H4 Sn1 (space group I-43m, No. 217) / rev-vdW-DF2 (remark: doubtful: two programs disagree under rev-vdW-DF2) / computed Eg 5.49 eV
cotunnite (PbCl2) (space group Pnma) / mTASK / computed Eg 5.85 eV [experiment: band gap = 4.86 eV (orthorhombic, 5 K, from n=1 and n=2 excitons, assumed hydrogenic, exciton series)]
ordered In0.875Ga0.125Se0.5S0.5 (space group P3m1, No. 156), (0001) in-plane biaxial strain of +3% / HSE06+D3(BJ) / computed Eg 0.88 eV
Al2 Ba1 O8 Zr2 (space group P-3, No. 147) / evGW0@PBEsol / computed Eg 6.31 eV
ordered Hg0.25Cd0.75S (space group R3m, No. 160) / HSE06 hybrid DFT / computed Eg 1.53 eV
As3 P2 Sb1 Y6 (space group Cm, No. 8) / r2SCAN+D3(BJ)-ATM / computed Eg 0.00 eV
La2Au3AlSn4 (space group P-4m2) / DFT-LDA / computed Eg 0.00 eV
α-Bi2O3, (001) in-plane biaxial strain of +3% / HSE06 hybrid DFT / computed Eg 3.34 eV [experiment: unstrained Bi2O3 (P21/c): band gap = 2.9 eV]
Si (space group C2/m) / evGW0@r2SCAN / computed Eg 0.84 eV [experiment: Si (Fd-3m): band gap = 1.11 eV (298 K)]
Cd2 K2 Sr1 Te4 (space group C2/m, No. 12) / HSE06 hybrid DFT / computed Eg 2.10 eV
cubic Laves phase ErAl2 / DFT (PBEsol) / computed Eg 0.00 eV
C6 F1 I2 N3 O6 (space group C2, No. 5), at 1 GPa / HISS / computed Eg 3.26 eV